Computed values

According to r2SCAN, AlB6Sc2 (Pbam, No. 55) has a magnetization M of 0.00 μB per atom. At the HSEsol level, defect chalcopyrite CdIn2Te4 (I-4) shows a magnetization M of 0.00 μB per atom. At the DD-r2SCANH with spin-orbit coupling level, BaO7Sr2Ti2 (I4/mmm, No. 139) shows an energy by which the lowest direct gap exceeds the band gap with the DD-r2SCANH functional of 0.15 eV. According to r2SCAN+rVV10, AlAuTe2 (Ibam, No. 72) has a ρ_calc of 6.80 g/cm³, an E_compound − E_competing phases of 7 meV per atom and a cohesion energy of 3.48 eV/atom. According to r2SCAN, HgO (Pm-3m) has a ρ_calc of 13.60 g/cm³, an E_compound − E_competing phases of 487 meV per atom, a cohesion energy of 1.57 eV/atom and a Fermi-level density of states of 0.27 per eV per atom. In the lab, HgO (Pnma) shows a density of 11.14 g/cm³ (293 K, red form) and a cohesive energy of 400 kJ/mol (heats of formation). According to r2SCAN+U, NiV2Te2O10 (P-1) has a magnetization M of 0.00 μB per atom. At the r2SCAN level, the Hf2SbSc(110) surface (I-4, No. 82) shows a work function φ of 3.21 eV. At the an optimally tuned hybrid (PBE-based) level, MgO4Sc2 (Fd-3m, No. 227) shows a computed energy difference ΔEg between the smallest direct and fundamental band gaps using the optimally tuned (OT) hybrid of 0.00 eV, a tuned SR EXX fraction of 28.9 % and a WF spread Ω for the orbital used to tune the hybrid of 1.05 Å². According to PBEsol, NSi3Ta5 (P63/mcm, No. 193) has a ΔHf of -0.79 eV/atom. According to r2SCANh, GaO3Si (C2/c, No. 15) has an optical permittivity ε_opt of 2.65, a frequency of the softest optical mode at the Brillouin-zone center of 73 cm⁻¹ and a highest zone-centre vibrational frequency including the LO shift of 1222 cm⁻¹. According to r2SCAN, AsSc2Te (R-3m, No. 166) (wavelength: 633, thickness: 10) has a polarised reflectance contrast ΔR at 633 nm of 6 points. According to r2SCAN with independent particles and HSE06's gap, where absorption reaches 1 per μm, Pb3Zn3V2TeO14 (P321) (gap: HSE06, wavelength: 589, thickness: 500) (remark: by direct transitions alone, 0.45 eV above the indirect gap) has a photon energy at which the absorption coefficient reaches 1 μm⁻¹ of 4.87 eV.